Calculated properties

Task: estimate the r2SCAN result for a melt-quenched TaN interlayer about 10 Å thick between bcc W(110) electrodes (min. energy over 3 small samples, stack read from bottom to top, orientation relationship: close-packed rows parallel) (remark: a learned potential made the glass).
Answer: net Bader charge per area of the lower W 2.4 e/nm², net Bader charge per area of the TaN -5.4 e/nm² and net Bader charge per area of the upper W 3.0 e/nm²

Task: estimate the r2SCAN result for the W (bcc)–ZrSi2 (C49) heterojunction with (110)/(001) interface planes (sequence from the lowest layer up, 12:3 near-coincidence of surface cells, strains within 2.2%, 17° rotation between one crystal's close-packed rows and the next's) (remark: an idealized interface).
Answer: net Bader charge per area of the lower W 0.2 e/nm² and net Bader charge per area of the upper ZrSi2 -0.2 e/nm²